Computed values

InAl7N8 (Cm), O-on-N substitution, an ordered alloy, on the 4b site with 3 Al + 1 In neighbours at a mean 1.92 Å | HSE06 | nearest-neighbour distance dNN of O (neighbour: Al), charge 0: 1.83 Å | O displacement from the ideal lattice site, charge state 0: 0.28 Å | nearest-neighbour distance dNN of O (neighbour: Al), charge -1: 1.76 Å | O displacement from the ideal lattice site, charge state -1: 0.57 Å
CHCHCHCHCHCO adsorbed on the Rh (111) facet | rev-vdW-DF2 | adsorbate net charge from Bader charge analysis: -0.67 e | work function change upon adsorption at one adsorbate per 1.01 nm²: -0.75 eV | highest harmonic vibrational frequency of the adsorbate: 3027 1/cm
O substituting for N at the 180° domain wall on (21-30) in wurtzite AlN, an IDB* with a kink every 2½ cells, whose step moves those kinks, at +2% biaxial strain across the polar axis, charge +1, one defect per 82 Å² of wall | PBEsol on r2SCAN+rVV10 geometries (remark: not checked against measurements; uncorrected for its images' field, which can attract the wall) | easier-direction activation barrier for a domain-wall step across the defect: 0.604 eV | harder-direction activation barrier for a domain-wall step across the defect: 0.605 eV | highest overall energy barrier for domain-wall motion past the defect in the easier direction: 0.869 eV | highest overall energy barrier for domain-wall motion past the defect in the harder direction: 0.917 eV
gas-phase dissociative ionization e⁻ + AlH3(thf) → AlH3 + THF⁺ + 2 e⁻, thf: tetrahydrofuran | ωB97M-V//ωB97X-D3(BJ) (remark: not checked against measurements) | thermochemical threshold at 0 K: 10.28 eV
amorphous-phase InGaZnO4, O atom (neighbours Zn at 1.93 Å (which has 4 O), Ga at 1.95 Å (4 O), Zn at 2.11 Å (5 O), In at 2.22 Å (6 O); 3.79 Å from the defect) at interstitial H (charge -1; as H on metal; nearest metals Ga at 1.9 Å, In at 1.9 Å, Ga at 3.2 Å, Ga at 3.2 Å and Ga at 3.4 Å) | HSE06 on r2SCAN geometries (remark: such values missed their lab check; a learned potential made the glass; usually not the lowest form at this charge; includes a lasting rearrangement of the glass) | ¹⁷O NMR quadrupolar coupling parameter C_Q: 1.96 MHz | EFG asymmetry parameter η: 0.66
gallium zinc oxide (amorphous, 5 Ga per 1 Zn), Zn atom (bonded to 4 O; 3.78 Å from the defect) at interstitial H (charge -1; as H on metal; nearest metals Ga at 1.7 Å, Ga at 2.0 Å, Ga at 2.5 Å, Zn at 2.9 Å and Ga at 3.1 Å) | r2SCAN (remark: such values missed their lab check; a learned potential made the glass; usually not the lowest form at this charge) | ⁶⁷Zn quadrupole coupling constant (C_Q): 38.4 MHz | EFG asymmetry parameter η: 0.83
Si(110) surface with each topmost Si atom bonded to one H atom, etch step (*Si)SiF3 + HF(g) + HF(g) → *SiH + HF(g) + SiF4(g) (HF breaking the last Si-Si back bond, with a second HF as the proton's relay; once the site has reacted with 2 HF), 1.25 nm² cell | r2SCAN+rVV10 (remark: its k-points omit Γ, so the gap may be too wide; may include the relief of strain in an etched pit) | highest occupied energy level of the slab relative to vacuum after the reaction step and removal of any gaseous product: -5.35 eV | position of the slab's lowest empty electronic level after the step and loss of any gaseous product (vacuum level set to zero): -3.23 eV
gaseous Rh(acac)(chd)⁺, doublet, cation of: (acetylacetonato)(1,3-cyclohexadiene)rhodium | ωB97X-D3(BJ) | zero-point vibrational energy: 6.549 eV